DFT results

We ran r²SCAN+rVV10 on the reaction SiH(NMe2)3 → SiH(NMe2)2* + NMe2* (dissociative adsorption) on (0001)-oriented SiO₂ in the α-quartz phase with an uncovered, siloxane-bridged surface (simulation cell of area 1.44 nm²) (remark: charges from the smooth valence density) and found that its Bader charge of the reacting O atom at the transition state is -1.62 e and its Bader charge of the reacting N atom at the transition state is -1.53 e.